Calculated properties

Calculations on the C15 ScFe2(110) surface (half a plane of Fe termination above ScFe) with r2SCAN yield a surface relaxation Δz of the outer Fe atoms (relative to the slab center, outward positive) of -0.13 Å.